Computed values

| Crystal | Space group | Theory | Calculated band gap [eV] |
|---|---|---|---|
| Zn3SeS2 | Cc | DFT-HSE06 | 2.90 |
| Bi2CuSb2 | R-3m | r2SCAN+D4 | 0.00 |